Computed values

r2SCAN meta-GGA predicts that SrPtGa<sub>3</sub> in Cmcm has a Pt 5d orbital occupancy per atom of 9.1, a band center ε_5d − E<sub>F</sub> of occupied Pt states of -3.52 eV, a Ga 4s orbital occupancy per atom of 1.2, a band center ε_4s − E<sub>F</sub> of occupied Ga states of -6.38 eV, a Ga 4p orbital occupancy per atom of 2.3 and a band center ε_4p − E<sub>F</sub> of occupied Ga states of -3.19 eV.
r2SCAN meta-GGA gives Sc<sub>2</sub>RhAl<sub>3</sub> in P6<sub>3</sub>/mmc a maximum ρλ over the transport axes of 66.8 ×10⁻¹⁶ Ω m² and a current spin polarization of 12 %.
r2SCAN+rVV10 predicts that CaNpCl6 in R-3 has an effective mass of electrons in the (001) plane of 22 m_0 and an effective electron mass in the c direction of 13 m_0.
r2SCAN meta-GGA predicts that Ta<sub>4</sub>CuGaC<sub>2</sub> in P-6m2 has a ħω_p (intraband, unscreened) of 3.14 eV, an unscreened plasma energy (minimum over polarisation directions) of 2.44 eV, a lowest plasmon energy of 20.19 eV, a −ε′/ε″ (633 nm) of 0.09, an α<sub>s</sub> (opaque sample) of 43 % and a T<sub>vis</sub> of a 10 nm film of 27 %.
r2SCAN meta-GGA predicts that ScPdPtAu in I-4m2 has a ratio of absorption cross-section to particle volume for a small sphere suspended in water at wavelengths of 400 to 700 nm of 12 μm²/μm³ and a ratio of absorption cross-section to particle volume for a small sphere suspended in water at wavelengths of 700 to 1350 nm of 3.3 μm²/μm³.
r2SCAN meta-GGA gives HfSnS2 in R-3m a shear modulus μ of 21.0 GPa, an E-modulus of 55.9 GPa, a Poisson's ratio of 0.33, a mass per unit volume of 6.32 g cm⁻³, a modulus of hydrostatic compression of 54.9 GPa and an A<sub>U</sub> of 6.6.
r2SCAN meta-GGA gives La<sub>5</sub>Sn<sub>2</sub>C<sub>2</sub> in Pbam a stiffness coefficient c<sub>11</sub> of 61.3 GPa, a stiffness coefficient c<sub>12</sub> of 35.6 GPa, a stiffness coefficient c<sub>13</sub> of 44.6 GPa, a stiffness coefficient c<sub>22</sub> of 82.1 GPa, a stiffness coefficient c<sub>23</sub> of 42.4 GPa and a stiffness coefficient c<sub>33</sub> of 98.1 GPa.
r2SCAN+rVV10 predicts that Y2Te2S in Ibam has an energy above the convex hull of 60 meV per atom, an energy of cohesion of 5.23 eV/atom, a mass per unit volume of 5.28 g cm⁻³ and a ΔE<sub>f</sub> with SOC of -1.866 eV/atom.
r2SCAN meta-GGA predicts that LaIrCuIn<sub>5</sub> in Imm2 has a DOS(E<sub>F</sub>) of 0.39 per eV per atom.
r2SCAN+rVV10 gives C<sub>24</sub>H<sub>18</sub>Cl<sub>4</sub>Mn<sub>2</sub>N<sub>12</sub> in P-1 a stiffness coefficient c<sub>11</sub> of 17.0 GPa, a stiffness coefficient c<sub>12</sub> of 12.6 GPa, a stiffness coefficient c<sub>13</sub> of 14.1 GPa, a stiffness coefficient c<sub>22</sub> of 23.0 GPa, a stiffness coefficient c<sub>23</sub> of 9.1 GPa and a stiffness coefficient c<sub>33</sub> of 31.5 GPa.
r2SCAN+rVV10 gives Cs<sub>2</sub>SnI<sub>4</sub> in I4/mmm a Cs 5p orbital occupancy per atom of 6.0, a VBM-referenced center of mass of the occupied Cs 5p partial DOS of -9.03 eV, a Sn 5s orbital occupancy per atom of 1.9, a VBM-referenced center of mass of the occupied Sn 5s partial DOS of -6.19 eV, a Sn 5p orbital occupancy per atom of 1.8 and an I 5p orbital occupancy per atom of 5.5.
r2SCAN meta-GGA predicts that Cu<sub>6</sub>AuSi in P-6m2 has a stiffness coefficient c<sub>11</sub> of 235 GPa, a stiffness coefficient c<sub>12</sub> of 135 GPa, a stiffness coefficient c<sub>13</sub> of 115 GPa, a stiffness coefficient c<sub>33</sub> of 259 GPa and a stiffness coefficient c<sub>44</sub> of 39.6 GPa.